C4CrMo2W [Cm, #8] / SCAN+rVV10 (remark: doubtful: it includes the strain energy of another functional's geometry) / energy relative to the Amm2 ordering -1.880 meV atom⁻¹
GaN3Sc2 [Cmcm, #63], Cmcm ordering, 67% unlike pairs / GGA-PBEsol / energy relative to the Amm2 ordering 0.519 meV atom⁻¹
ordered In0.5Ga0.5BP2 [P1, #1] / TM (remark: doubtful: it includes the strain energy of another functional's geometry) / energy relative to the Amm2 ordering -7.828 meV atom⁻¹
RbScGaF7 [Immm] / BLYP (remark: doubtful: it includes the strain energy of another functional's geometry) / energy relative to the Amm2 ordering -9.405 meV atom⁻¹
ordered Cd0.5Hg0.5Se0.25Te0.75 [Cm, #8] / TM (remark: doubtful: it includes the strain energy of another functional's geometry) / energy relative to the Amm2 ordering -0.520 meV atom⁻¹
ordered Cd0.5Hg0.25Zn0.25Se [Pm, #6] / r²SCAN0 (remark: doubtful: it includes the strain energy of another functional's geometry) / energy relative to the Amm2 ordering -1.106 meV atom⁻¹
ordered Sc0.25Al0.75N [Amm2, #38], ordered variant in C2 / revTPSS (remark: doubtful: it includes the strain energy of another functional's geometry) / energy relative to the Amm2 ordering 0.001 meV atom⁻¹
FeCoB2 [P21/m], P21/m order with 40% unlike pairs / RPA@PBEsol (remark: doubtful: it includes the strain energy of another functional's geometry) / energy relative to the Amm2 ordering 21.62 meV atom⁻¹
In3GaP2As2 [C2] / PET-MAD-S 1.6+D3(BJ) (machine-learned potential) / energy relative to the Amm2 ordering -0.884 meV atom⁻¹
Ba2GeMg6Si2 [Ima2, #46] / LDA (remark: doubtful: it includes the strain energy of another functional's geometry) / energy relative to the Amm2 ordering 0.075 meV atom⁻¹
Ga2Pd3SnSr3 [Ima2, #46] / optB88-vdW (remark: doubtful: it includes the strain energy of another functional's geometry) / energy relative to the Amm2 ordering -6.537 meV atom⁻¹
O4PdPtRb2 [C2, #5], ordered variant in C2 / WC (remark: doubtful: it includes the strain energy of another functional's geometry) / energy relative to the Amm2 ordering 0.594 meV atom⁻¹
ordered Ga0.25Al0.75P0.5As0.5 [Cmm2, #35] / PBEsol+D3 (remark: doubtful: it includes the strain energy of another functional's geometry) / energy relative to the Amm2 ordering 0.307 meV atom⁻¹
HfZr2Pt2NiAl3 [Cm] / r²SCAN (remark: doubtful: the cells may differ in a second way, such as a distortion that only some of them made, so their differences needn't come from the stated change) / energy relative to the Amm2 ordering -10.88 meV atom⁻¹
Al4Cu2NiRh [Immm, #71] / optPBE-vdW (remark: doubtful: it includes the strain energy of another functional's geometry) / energy relative to the Amm2 ordering 4.165 meV atom⁻¹
Ba3Bi2Li2NaSb [Imm2, #44] / r²SCAN (remark: doubtful: it includes the strain energy of another functional's geometry) / energy relative to the Amm2 ordering -0.237 meV atom⁻¹